Calculated properties

At the hybrid DFT (HSE06) level, Cu₅Rh in P4/mmm shows a lowest optical phonon at the zone centre (negative if imaginary) of 82.64 cm⁻¹.